| Crystal | Symmetry | System | Theory | Remark | Result |
|---|---|---|---|---|---|
| ordered Hf0.5Zr0.5O2 | No. 7 | defect pair of a C-on-O substitution and a Ta-on-Hf substitution, polar orthorhombic phase, Hf and Zr in alternate (001) planes, charge -3, on the O site with 2 Hf at 2.13 to 2.25 Å and 2 Zr at 2.13 to 2.26 Å, atom: Ta with 1 C at 1.98 Å and 5 O at 2.11 to 2.27 Å, part of the defect | r²SCAN ΔSCF | such values missed their lab check, which had only other elements; the frozen core may make Ta's shifts 10 to 20% too large | Ta 4f core-level shift with respect to Ta_Hf in the +1 charge state -3.72 eV; initial-state contribution to the Ta 4f core-level shift relative to substitutional Ta on the Hf site in charge state +1 -2.99 eV; final-state relaxation contribution to the Ta 4f BE shift (reference: Ta on the Hf sublattice at charge +1) -0.73 eV |
| the reaction CH3N(CH3)CHCH2* → N(CH3)2* + CH2CH* on Al-terminated NiAl(100) | - | - | r²SCAN+rVV10//rev-vdW-DF2 | the same calculation in rev-vdW-DF2 missed its lab check | activation energy (Ea) relative to the adsorbed reactant state 1.06 eV; apparent activation barrier, referenced to the gas-phase reactant -1.58 eV |
| amorphous InGaZnO_x (In/Ga/Zn molar ratio 3/1/2) | - | O atom (neighbours Ga at 1.92 Å (which has 5 O), Zn at 2.07 Å (4 O), In at 2.12 Å (4 O), Zn at 2.25 Å (5 O); 3.31 Å from the defect) at an O vacancy (charge 0; the missing O was bonded to 3 In; nearest metals In at 1.9 Å, In at 1.9 Å, In at 2.3 Å, Zn at 3.5 Å and Zn at 3.5 Å) | r2SCAN | such values missed their lab check; a learned potential made the glass; the sign means little, as η is near 1 | ¹⁷O quadrupolar coupling constant C_Q 3.41 MHz; EFG asymmetry parameter η 0.87 |
| monoclinic ZrO2 | P21/c | Ge on Zr's site next to Si on Zr's site, charge +1, spin 1/2, about C1 symmetry, nucleus: Si with 4 O at 1.64 to 1.68 Å, part of the defect, 2.84 Å from the atom with the most spin | HSE06 | the isotropic part lacks core polarization | eigenvalue of A(²⁹Si) closest to zero 17.4 MHz; intermediate-magnitude principal value of the ²⁹Si hyperfine tensor 18.1 MHz; ²⁹Si A-tensor eigenvalue of greatest magnitude 19.8 MHz |
| SiO2 on Si0.75Ge0.25(110) strained to Si | - | Si dangling bond (backed by three Si, a centre of the Pb family) near the interface, 0.9 Å into the Si0.75Ge0.25 from interface 1, total charge 0, reaction: Si• + HCl → Si-Cl + H | r2SCAN | one path at one site in one model; not checked against measurements | reaction energy from isolated reactants to isolated products 0.72 eV |
| the gas-phase dissociation Cr(CO)4 → Cr(CO)3 + CO | - | - | CCSD(T)//ωB97X-D3(BJ) | not checked against measurements; some of this molecule's thresholds have a large triples correction; a ground state's spin is unsure | BDE(0 K) 1.97 eV |
| baddeleyite-type HfO2 | - | defect pair of a Sr-on-Hf substitution and a Ti-on-Hf substitution, charge -1, spin 1/2, about C1 symmetry, nucleus: O with 3 Hf at 2.05 to 2.12 Å, 2.68 Å from the atom with the most spin | r²SCAN on HSE06 geometries | this charge is never the stable one; in a test radical the isotropic part was over 25% off the all-electron value | isotropic hyperfine interaction with the oxygen-17 nucleus -7.01 MHz; A_dip(¹⁷O) (A∥ = A_iso + 2A_dip) -5.09 MHz |
| the aqueous conversion of [Cd(C4H5O6)(H2O)6]⁺ (capped trigonal prismatic, singlet, ligand bound by 1 carboxyl O, protonated at alcohol O ×2 and carboxyl O) to [Cd(C4H5O6)(H2O)4]⁺ (octahedral, singlet, ligand bound by 2 carboxyl O, protonated at alcohol O ×2 and carboxyl O) | - | balanced by liquid water; ligand, in any protonation state: L-tartrate | PBE0-D3(BJ)/SMD//B3LYP-D4 with no outer waters | not checked against measurements | change in standard Gibbs free energy at 25 °C -18.6 kJ mol⁻¹ |
| (111)-oriented Si slab terminated with one Cl per top atom and then given 2.6 F-for-Cl substitutions per nm² | - | recoil ejection of SiF from the surface, surface-normal impulse toward the vacuum on all of SiF, linked to the slab by 3 Si–Si bonds, its Si located 2.06 Å below the uppermost atom, 1.15 nm² cell at 0 K | HSE06 on r²SCAN geometries | the same calculation in r2SCAN missed its lab check on differences between elements' cohesive energies | rigid separation energy of neutral SiF from the surface (no atoms relaxed) 6.27 eV |
| GaN | No. 216 | under uniaxial tension along [111], all other stress components relaxed | r2SCAN | - | length of the most stretched Ga–N bond at 12.5% tensile strain 2.188 Å; length of the most stretched Ga–N bond at 13.6% tensile strain 2.230 Å; length of the most stretched Ga–N bond at 15% tensile strain 2.285 Å; length of the most stretched Ga–N bond at 17.5% tensile strain 2.435 Å |
| amorphous In-Ga-Zn oxide (In:Ga:Zn = 1:3:6) | - | O atom (bonded to 1 Ga and 2 Zn; 3.29 Å from the defect) at an O vacancy holding one H (charge +1; as H on metal; the missing O was bonded to 4 Zn; nearest metals Zn at 2.0 Å, Zn at 2.0 Å, Zn at 2.9 Å, Zn at 2.9 Å and Zn at 3.3 Å) | HSE06 on r²SCAN geometries | such values missed their lab check; a learned potential made the glass | ¹⁷O quadrupolar coupling constant C_Q 3.39 MHz |
| the reaction Cu(hfac)(cod)* → Cu(hfac)* + cod* on Al-terminated θ-CuAl2(001) precovered with 1.6 CH3CH(CH2)CH3 per nm² | - | 1.83 nm² cell, cod: 1,5-cyclooctadiene, hfac: hexafluoroacetylacetonate | optB88-vdW//rev-vdW-DF2 | the same calculation in rev-vdW-DF2 missed its lab check on clean surfaces' barriers; the layer has a lower arrangement that the search missed; the saddle has no imaginary mode on a rigid slab; the surface itself rearranges; the layer rearranges into a lower form than its reference; further bonds break past the saddle | apparent activation barrier, referenced to the gas-phase reactant -2.82 eV |
| NiSi2 thermal ALD with alternating NiCl2 and SiH2Cl2 pulses, NiCl2 first, on Si-terminated NiSi2(111) | - | doses: 10 Pa for 2 s then 100 Pa for 10 s, with 5 s purges | a mean-field microkinetic model on r²SCAN+rVV10//rev-vdW-DF2 (worse than guessing on published processes) | this model missed its lab check; growth may be false or begin too cold, as the functionals may put it too far downhill; growth from the precursor alone may be false; some by-products' volatility is assumed; saturation is unsure, as dense layers rebuild the surface; no growth of NiSi2; not yet steady | net areal density of Ni atoms added per cycle at 100 °C 0.030 atoms/nm²; net areal density of Si atoms added per cycle at 100 °C -0.0053 atoms/nm² |
| CCCHCO(a) → CHCC(a) + CO(a) on the rhodium (100) surface | - | - | harmonic transition-state theory on optB88-vdW//rev-vdW-DF2 | the same calculation in rev-vdW-DF2 missed its lab check on barriers | log10 k_fwd (s⁻¹) at 200 °C 7.6; log10 k_fwd (s⁻¹) at 300 °C 8.5; log10 k_fwd (s⁻¹) at 400 °C 9.2; log10 of the backward rate constant in site⁻¹ s⁻¹ at 300 °C and unit coverages 4.2 |
| N interstitial near the amorphous Al2O3/amorphous InGa3Zn2O8 interface | - | 0.7 Å into the amorphous InGa3Zn2O8 from interface 2, bonded to 1 In + 2 O at charge +3, bonded to 1 Ga + 1 O + 2 Zn at charge -1, Fermi level at the VBM of amorphous InGa3Zn2O8, against N2 molecules | HSE06 | one site in one model; includes a wider rearrangement of the stack; not checked against measurements | formation energy of the +2 charge state -1.46 eV; formation energy of the +1 charge state 0.74 eV |
| H in place of one Ni atom 1.7 Å below the ferromagnetic Ni(100) surface | - | H sits at the side of the vacancy, whose formation is included | rev-vdW-DF2 | - | z(H) − z(top atoms of clean surface) 0.51 Å; deviation of the hydrogen atom from the regular lattice position 2.20 Å; distance between H and the closest Ni atom 1.80 Å; Bader net atomic charge Q(H) -0.24 e; Δm_tot of the slab -0.8 Bohr magnetons; largest host-lattice atomic displacement u_max 0.09 Å |